Calculated properties

Rb2NaLiTe2 (P-4m2)
functional: WC
formation enthalpy: -1.0 eV atom⁻¹

Ti₂SiN (#194)
functional: r2SCAN
formation enthalpy: -1.3 eV atom⁻¹

Li₂RbPSe₄ (#121)
functional: vdW-DF-C09
formation enthalpy: -0.9 eV atom⁻¹

MoSnO₄ (#198)
functional: GAM
formation enthalpy: -1.6 eV atom⁻¹

Zn2GeSiSb4 (I-4)
functional: MACE-MPA-0 (machine-learned potential)
formation enthalpy: 0.0 eV atom⁻¹

In₂Ga₂AlN₅ (#160)
functional: PBEsol
formation enthalpy: -0.4 eV atom⁻¹

CsSnF₂Br (#8)
functional: SOGGA
formation enthalpy: -2.1 eV atom⁻¹

Eu₂Cu₂SiGe (#187)
functional: SevenNet-0 (machine-learned potential)
formation enthalpy: -0.5 eV atom⁻¹

MgIn₂SeS₃ (#1)
functional: r²SCAN+D3(BJ)
remark: doubtful: it includes the strain energy of another functional's geometry
formation enthalpy: -1.0 eV atom⁻¹

Mg₃ZrRh₄ (#123)
functional: MS1
formation enthalpy: -0.7 eV atom⁻¹

Al2CO (R-3m)
functional: TPSS
remark: doubtful: it includes the strain energy of another functional's geometry
formation enthalpy: -1.4 eV atom⁻¹

W2VSi2Ge (Cmmm)
functional: PBEsol
formation enthalpy: 0.1 eV atom⁻¹